Simulation summary

[DD-RSH-CAM] Al₇BN₈ (Cm), interstitial cobalt atom, alloy with ordered site occupancies (remark: a lower state may be missing; this method missed its lab check on levels): ZPL (e⁻ capture at q = +2) = 3.90 eV, d_FC (electron capture, initial charge state +2) = 1.53 eV, peak photon energy emitted if electron capture by the +2 charge state is radiative = 2.37 eV, FWHM at 300 K of the luminescence from electron capture by a centre of charge +2 = 0.79 eV
[DD-RSH-CAM] HfZrO4 (P-1), Re on Hf's site, an ordered alloy: ZPL for capture of a valence-band hole (initial charge state 0) = 3.35 eV, reorganisation energy λ for hole capture by a centre of charge 0 = 1.44 eV, mean phonon energy of the q → q + 1 hole-capture transition with q = 0 = 60 meV, lower bound on the electron–phonon coupling strength (Huang–Rhys S) for hole capture at defect charge 0 = 23.9, classical barrier ΔE_b for non-radiative hole capture in the 0 charge state = 0.63 eV, luminescence peak if a centre of charge 0 captures a hole radiatively = 1.90 eV
[r2SCAN with HSE06 band edges] normal spinel Al₂MgO₄, cerium on the aluminum site (remark: not checked against measurements): ZPL for capture of a valence-band hole (initial charge state 0) = 4.19 eV, reorganisation energy λ for hole capture by a centre of charge 0 = 1.20 eV, mean phonon energy of the q → q + 1 hole-capture transition with q = 0 = 77 meV, lower bound on the electron–phonon coupling strength (Huang–Rhys S) for hole capture at defect charge 0 = 15.6, classical barrier ΔE_b for non-radiative hole capture in the 0 charge state = 1.85 eV, free-to-bound emission linewidth at 300 K (hole capture in charge state 0) = 0.76 eV
[r2SCAN with HSE06 band edges] CN₄Si₂ (Aea2), interstitial tungsten atom (remark: a lower state may be missing): ZPL (e⁻ capture at q = +1) = 3.85 eV, d_FC (electron capture, initial charge state +1) = 1.37 eV, average vibrational quantum for electron capture by a centre of charge +1 = 59 meV, lower-bound Huang-Rhys factor for capture of an electron by the defect with charge +1 = 23.3, classical ΔE_b for nonradiative electron capture at charge +1 = 1.12 eV, FWHM at 300 K of the luminescence from electron capture by a centre of charge +1 = 0.74 eV
[DD-RSH-CAM] zinc-blende ZnS (F-43m), interstitial Mo (remark: a lower state may be missing; this method missed its lab check on levels): ZPL for capture of a valence-band hole (initial charge state +1) = 2.19 eV, reorganisation energy λ for hole capture by a centre of charge +1 = 0.34 eV, mean phonon energy of the q → q + 1 hole-capture transition with q = +1 = 33 meV, lower bound on the electron–phonon coupling strength (Huang–Rhys S) for hole capture at defect charge +1 = 10.4, classical barrier ΔE_b for non-radiative hole capture in the +1 charge state = 2.52 eV, luminescence peak if a centre of charge +1 captures a hole radiatively = 1.85 eV
[HSE06 hybrid DFT] MgSe₈Zn₇ (F4̄3m), bismuth on the magnesium site, alloy with ordered site occupancies: ZPL for capture of a valence-band hole (initial charge state 0) = 2.18 eV, reorganisation energy λ for hole capture by a centre of charge 0 = 0.64 eV, mean phonon energy of the q → q + 1 hole-capture transition with q = 0 = 14 meV, lower bound on the electron–phonon coupling strength (Huang–Rhys S) for hole capture at defect charge 0 = 46.0, classical barrier ΔE_b for non-radiative hole capture in the 0 charge state = 0.93 eV, luminescence peak if a centre of charge 0 captures a hole radiatively = 1.54 eV
[DD-RSH-CAM] MgZnO2 (Pmc21), interstitial Ru, an ordered alloy (remark: a lower state may be missing; this method missed its lab check on levels): ZPL (e⁻ capture at q = +3) = 3.34 eV, d_FC (electron capture, initial charge state +3) = 1.10 eV, peak photon energy emitted if electron capture by the +3 charge state is radiative = 2.24 eV, FWHM at 300 K of the luminescence from electron capture by a centre of charge +3 = 0.67 eV
[DD-RSH-CAM] CdMg₃Te₄ (P4̄3m), interstitial nitrogen atom, alloy with ordered site occupancies (remark: a lower state may be missing; this method missed its lab check on levels): ZPL for capture of a valence-band hole (initial charge state -1) = 1.84 eV, reorganisation energy λ for hole capture by a centre of charge -1 = 0.91 eV, mean phonon energy of the q → q + 1 hole-capture transition with q = -1 = 29 meV, classical barrier ΔE_b for non-radiative hole capture in the -1 charge state = 0.24 eV, luminescence peak if a centre of charge -1 captures a hole radiatively = 0.93 eV, free-to-bound emission linewidth at 300 K (hole capture in charge state -1) = 0.54 eV
[HSE06 hybrid DFT] AlInP₂ (P4̄m2), bismuth on the phosphorus site (remark: not converged with the cell's size): ZPL (e⁻ capture at q = +1) = 2.06 eV, d_FC (electron capture, initial charge state +1) = 0.25 eV, average vibrational quantum for electron capture by a centre of charge +1 = 29 meV, lower-bound Huang-Rhys factor for capture of an electron by the defect with charge +1 = 8.9, classical ΔE_b for nonradiative electron capture at charge +1 = 3.21 eV, peak photon energy emitted if electron capture by the +1 charge state is radiative = 1.81 eV